Crystal & Case & Method & Remark & Reaction threshold energy from thermochemistry at 0 K [eV] \\
\hline
gas-phase dissociative ionization e⁻ + MgH(vinyl) → Mg(vinyl) + H⁺ + 2 e⁻ & - & r²SCAN-D4//ωB97X-D3(BJ) & not checked against measurements & 16.44 \\
gas-phase reaction e + CH$_{3}$CF$_{2}$CH$_{3}$ → CH$_{3}$CF$_{2}$CH$_{2}$ + H⁺ + 2e & parent molecule: 2,2-difluoropropane & r²SCAN-D4//ωB97X-D3(BJ) & - & 17.82 \\
gas-phase ion-pair formation e⁻ + Zr(NMe2)(OH) → Zr(OH)⁺ + NMe2⁻ + e⁻ & - & ωB97M-V//ωB97X-D3(BJ) & not checked against measurements; a ground state's spin is unsure; spin-contaminated & 9.42 \\
gas-phase ion-pair formation e⁻ + RhCp(CO)(N2) → Rh(CO)(N2)⁺ + Cp⁻ + e⁻ & - & PBE0-D3(BJ)//ωB97X-D3(BJ) & not checked against measurements & 9.13 \\